Within HISS, O_i point defect near the interface of a-Al2O3 on a-InGaZn4O7 (depth of 0.1 Å in amorphous Al2O3 from interface 1, 2 O neighbor(s) in charge state +2, 2 Al and 3 Zn neighbor(s) in charge state -2) (remark: one site in one model; the defect moves or rebonds away from this site; not converged with the cell's size; its depth differs with its charge; the same calculation in HSE06 missed its lab check) is found to have an effective correlation energy U (charge 0) of 1.14 eV. An ordered monolayer of the thiol C6H5F9S (R-SH → RS* + H*, R = 1H,1H,2H,2H-perfluorohexyl, H* on a surface anion) on clean monoclinic HfO2(001) (areal density 2.53 nm⁻², 2-molecule supercell) was studied in rev-vdW-DF2 (remark: this kind of calculation missed its lab check; such tilts were far too large), where its mean tilt of the tails from the surface normal equals 54.5 degrees. Within r²SCAN on HSE06 geometries, interstitial Ni in α-Al2O3 (space group R-3c) (charge -1, spin 1/2, about C1 symmetry, nucleus: O with 3 Al at 1.82 to 1.90 Å and 1 Ni at 1.97 Å, 1.97 Å from the atom with the most spin) (remark: this charge is never the stable one) is found to have a quadrupole coupling eQVzz/h of ¹⁷O of 2.42 MHz and a net spin on the atom (in its Voronoi cell) of 0.133 electrons. Cd migration by the vacancy mechanism in Ti2N (space group P42/mnm) (on Ti's site, paired with a vacancy of Ti) was studied in RPBE on r²SCAN geometries (remark: not checked against measurements; activation energies built on it missed their lab check), where its migration barrier (along [001]) equals 2.32 eV, its upper bound on the migration barrier (in all three dimensions) equals 2.41 eV and its top of the highest hop in which the guest moves (above the lowest guest-vacancy pair) equals 0.75 eV.